First-principles data

initially bare Cu(111), after adsorbing 4.6 H per nm², 0.66 nm² cell by r2SCAN+rVV10 (remark: from a provisional projection) -> mean H-Cu ICOHP (added H bonded to 3 Cu, in an hcp hollow) -1.30 eV, mean H-Cu bond order ICOBI (added H bonded to 3 Cu, in an hcp hollow) 0.17